First-principles data

When NaVW2O8 [P2/c] is calculated with r2SCAN, the calculated gap between occupied and unoccupied bands at the sampled k-points (may overestimate the band gap, reported as 0 below 0.1 eV) is 0.93 eV.
We ran PBEsol on a two-dimensional (2D) nanosheet of Au2Te2Se (constrained to the Bi2Te2Se lattice) and found that its mean nearest-neighbor separation is 2.754 Å, its distance between the outermost atomic planes is 5.289 Å and its ⟨d_NN⟩ (Au site, 6-fold coordination) is 2.797 Å.
When Cs2In2Br3F3 [R3m] is calculated with LDA, the enthalpy of formation is -2.1 eV/atom.
When MoSnPt2S8 [C2/m] is calculated with PBE, the enthalpy of formation is -0.3 eV/atom.
When Ba2BiTaO6 [Pmm2] is calculated with AM05, the atomic volume is 18 Å³ per atom.
When Li2ZrWO6 [R3] is calculated with PBEsol, the atomic volume is 11 Å³ per atom.
We ran r²SCAN+rVV10 on ZrPtGe2Si2 [C2] and found that its D(E) averaged from about 0.2 eV below to about 0.2 eV above E_F is 0.480 states/eV per atom.
When LaGd3O6 [Pm] is calculated with MACE-MPA-0 (machine-learned potential), the enthalpy of formation is -3.6 eV/atom.
When ordered SnTiS0.5Se3.5 [P3m1] (+2.4% axial strain in the [11-20] direction) is calculated with r2SCAN, the calculated bandgap energy is 0.2 eV.
We ran HSE06@PBE on LiBSiO4 [I-4] (constrained to the LiBGeO4 lattice) and found that its calculated bandgap energy is 7.9 eV.
When ordered Sn0.25Si0.75O2 [C2/m] (-1% axial strain in the [010] direction) is calculated with PBEsol, the calculated bandgap energy is 3.4 eV.
We ran EAM (force field) on W2Co2CuAl3 [Pmmm] (remark: doubtful: it relaxed to a cell whose proportions differ from the given one's by over 8%) and found that its Hill-averaged shear modulus G_H is 38.52 GPa, its E_VRH is 106.1 GPa, its VRH Poisson's ratio is 0.377, its polycrystalline longitudinal sound velocity is 4.678 km/s, its S-wave velocity of the polycrystalline material is 2.079 km/s and its Debye temperature (elastic) is 285.3 K.
We ran LDA on YAlGaN3 [P3m1] and found that its atomic volume is 10 Å³ per atom.
We ran PET-OMAD-S (machine-learned potential) on ordered Ge0.3125Si0.6875 [Pm] (+2% biaxial strain parallel to (010), zero out-of-plane strain) and found that its E_strained − E_unstrained is 10.03 meV per atom and its mean biaxial stress (tension positive) is 3.689 GPa.
We ran MACE-MPA-0 (machine-learned potential) on TlAlPAs [P3m1] and found that its enthalpy of formation is -0.1 eV/atom.
We ran PBE+D3(BJ) on GaS [F-43m] and found that its ρ_calc is 3.401 g/cm3, its mean nearest-neighbor separation is 2.527 Å, its length of lattice vector a is 5.836 Å and its shortest interatomic distance involving Ga is 2.527 Å. Experiment gives GaS (hexagonal (lamellar), P63/mmc) a density of 3.86 g/cm³.